First-principles data

crystal; case; method; remark; result
grain-boundary Mg in fcc Cu, S11 (113)[1-10] symmetric tilt boundary; 1 solute atom per 0.85 nm²; RPBE; only its sign in r2SCAN was checked against measurements; change in ideal work of separation per segregant atom, Rice-Wang thermodynamic model, segregant at its most favourable site on either fracture surface (negative if embrittling) -0.26 eV
the gas-phase dissociation SiI(OMe) → SiI + OCH3; -; ωB97M-V//ωB97X-D3(BJ); not checked against measurements; bond strength (BDE, 0 K) 4.70 eV
the aqueous equilibrium [Fe(H2O)6]³⁺ + CHN4⁻ ⇌ [Fe(CH2N4)(OH)(H2O)4]²⁺ + H2O; ligand, in any protonation state: tetrazolate; ωB97M-V/SMD//B3LYP-D4 with 12 explicit outer waters; "this method missed its lab check; the method's mean absolute error on like measurements is 1.8 log units"; "common logarithm of the equilibrium binding constant at 25 °C 3.2; Δ_rG⦵(25 °C) -18.0 kJ mol⁻¹"
amorphous HfO2 with 6.7×10¹⁴ F atoms/cm²; etch step *HfF4 + *O + HF(g) + HF(g) → *HfF4-F + *O-H + HF(g) (HF splitting its H-F bond over HfF4 and O, with a second HF as the proton's relay), initial Hf site coordination: 3 O at 1.96/2.03/2.03 Å + 4 F at 2.16/2.18/2.25/2.43 Å, A_cell = 1.19 nm²; ωB97M-V//r2SCAN+rVV10; "not checked against measurements; a barrierless path may exist; a higher saddle may lie on the way; one patch of a glass that a learned potential made; one site of one small amorphous model; other bonds change too; the saddle covers only a later part of the step; the saddle may be that of another motion; the surface is metastable, as it has a lower form"; overall barrier including desorption (largest rise from any state to a later one) 1.02 eV